First-principles data

[r2SCAN] K₃Bi₄Te₈ (R-3m, rhombohedral), (01-12) surface: E_surf = 0.2 J/m^2
[r2SCAN+rVV10] OsGa₂ (Fddd, orthorhombic): net magnetization = 0.0 μ_B/atom